Task: estimate the DFT (PBEsol) result for a sheet of HfSn2S3Se3 (remark: doubtful).
Answer: IP 5.93 eV

Q: What does r²SCAN+rVV10 give for RaSr2F6(100) (I4/mmm) (4.2 Å thick)?
A: The IP is 7.14 eV.

Task: estimate the TASK result for Pb4SSe3(001) (P2_1/m) (12.1 Å thick).
Answer: IP 4.47 eV

Q: What does rVV10 give for a sheet of PtTeCl2 (P-1) (1 layer)?
A: The IP is 7.13 eV.

Task: estimate the DFT (PBEsol) result for thallium(I) metaphosphate(001) (P2_1/c) (12.1 Å thick).
Answer: IP 6.70 eV

Task: estimate the hybrid DFT (HSE06) result for Cs2In2As2O(110) (C2/m) (12.1 Å thick).
Answer: IP 3.63 eV

Q: What does DFT (r2SCAN) give for Ba4PI5(010) (C2/m) (9.7 Å thick)?
A: The IP is 4.00 eV.

Q: What does HISS+SOC give for a sheet of Ga3TeSeS (remark: doubtful)?
A: The IP is 5.84 eV.

Q: What does DFT (r2SCAN) give for BeGeAs2(110) (I-42d) (15.3 Å thick)?
A: The IP is 5.22 eV.

Q: What does mBEEF give for MgZnS2(11-20) (P3m1) (7.8 Å thick)?
A: The IP is 6.83 eV.

Task: estimate the rev-vdW-DF2 result for a sheet of TaVMo2O11 (R3m) (1 ML) (remark: doubtful).
Answer: IP 8.92 eV

Q: What does DFT-LDA give for the point defect Zr_Hf (next to 6 S) in a sheet of Hf2SnS5Se (1 in every 6 substituted) (remark: doubtful)?
A: The IP is 6.48 eV.

Q: What does r²SCAN+rVV10 give for Pb4SSe2Te(110) (P4/mmm) (12.3 Å thick)?
A: The IP is 4.41 eV.

Q: What does hybrid DFT (HSE06) give for a (110) film of lead(IV) oxide (approximately 9 Å thick, with Se on the outermost O sites)?
A: The IP is 7.09 eV.

Q: What does DFT (PBEsol) give for the (010) surface of CdHg2Te3 (Cc) (6.9 Å film)?
A: The IP is 4.94 eV.

Q: What does DFT (PBEsol) give for the (001) surface of Y6NiBr10 (P-1) (8.3 Å film)?
A: The IP is 3.93 eV.

Task: estimate the N12-SX result for dicesium cerium hexachloride(0001) (P-3m1) (18.0 Å thick).
Answer: IP 7.78 eV

Q: What does TM give for CsNa2Bi(110) (Fm-3m) (11.5 Å thick)?
A: The IP is 2.34 eV.

Q: What does DFT (PBEsol) give for AcOH(10-10) (R-3m) (7.2 Å thick)?
A: The IP is 4.33 eV.

Task: estimate the HISS result for the (10-10) surface of Cd2ZnSe3 (P31m) (12.6 Å film).
Answer: IP 6.70 eV

Task: estimate the HSEsol result for Cs2SnCl4Br2(100) (I4/mmm) (15.0 Å thick).
Answer: IP 7.76 eV

Q: What does hybrid DFT (HSE06) give for Cd3HgSeTe3(010) (Cm) (11.3 Å thick)?
A: The IP is 5.74 eV.

Q: What does DFT (r2SCAN) give for the (100) surface of CdZnS2 (P-4m2) (17.7 Å film)?
A: The IP is 6.21 eV.

Task: estimate the HSE06@PBE result for aluminium tetraoxycarbide(010) (Cmc2_1) (8.6 Å thick).
Answer: IP 6.79 eV

Q: What does TM give for lithium aluminum diselenide(110) (I-42d) (4.1 Å thick)?
A: The IP is 6.31 eV.

Task: estimate the DFT (r2SCAN) result for the (010) surface of Ca2MnO4 (Pbam) (9.2 Å film).
Answer: IP 4.52 eV

Task: estimate the vdW-DF2 result for the (100) surface of Ni5O8 (C2/m) (9.0 Å film) (remark: not the ground state).
Answer: IP 5.39 eV

Task: estimate the DFT-LDA result for a sheet of indium(II) sulfide (R-3m) (1 ML).
Answer: IP 6.48 eV

Task: estimate the hybrid DFT (HSE06) result for the point defect As_Se (site 1 of 5) in a sheet of Ga8Te3Se5 (10% As doping) (remark: doubtful).
Answer: IP 5.94 eV

Task: estimate the hybrid DFT (HSE06) result for the point defect P_S (3-fold site) in a sheet of Pd3V2S8 (3.12% P doping) (remark: doubtful).
Answer: IP 6.44 eV

Q: What does hybrid DFT (HSE06) give for dimagnesium silicate(001) (Fddd) (8.1 Å thick)?
A: The IP is 7.85 eV.

Q: What does hybrid DFT (HSE06) give for AgBSe2(110) (I-42d) (6.0 Å thick)?
A: The IP is 6.03 eV.